DFT results

We ran r2SCAN on one N atom replacing one O atom in amorphous In-Ga-Zn oxide (In:Ga:Zn atomic ratio 2:1:2) (at an O site originally bonded to Ga at 1.90 Å, Zn at 2.05 Å, Zn at 2.05 Å, Zn at 2.05 Å, Fermi level at the conduction band minimum, against ½N2 and ½O2) (remark: a learned potential made the glass; not checked against measurements, and a related check on crystals missed; a single hole may be bound too weakly; one site in one model) and found that its energy required to form the defect in charge state 0 is 4.41 eV.
When the CH2CHC/Ru(0001) adsorption system is calculated with r2SCAN+rVV10//rev-vdW-DF2 (remark: the same calculation in rev-vdW-DF2 missed its lab check), the E_f (vs. CH4(g), H2(g)) is 2.35 eV.
When interstitial F in amorphous In-Ga-Zn-O with an In:Ga:Zn atomic ratio of 3:1:1 (at a site where it rests at charge -1 as a fluoride ion, with F bonded to Ga at 1.95 Å, Zn at 2.12 Å, In at 2.25 Å, Fermi level at the conduction band minimum, against ½F2) is calculated with r2SCAN (remark: a learned potential made the glass; not checked against measurements; one site in one model; includes a lasting rearrangement of the glass), the energy required to form the defect in charge state -1 is -2.98 eV.
We ran r2SCAN+rVV10//rev-vdW-DF2 on Mo(CH3C(CH2)(CH3)N) adsorbed on Mo(110) (remark: the same calculation in rev-vdW-DF2 missed its lab check) and found that its energy of formation from Mo(s), CH4(g), NH3(g) and H2(g) is 2.70 eV.